Computed values

Compound	Space group	System	Method	Remark	Shortest Ga-P bond length at the P core [Å]	Longest Ga–P bond length in the P dislocation core [Å]	Minimum P-P bond length at the P core [Å]	max. P-P bond length, P core [Å]
GaP	No. 216	Frank partial of interstitial type, Burgers vector 1/3⟨111⟩, line along ⟨110⟩, fault plane (111), lowest core structure found, dipole array with cores 19 Å apart	r2SCAN meta-GGA	not checked against measurements; the cell has little or no gap, so it may not be converged	2.27	2.61	2.20	2.26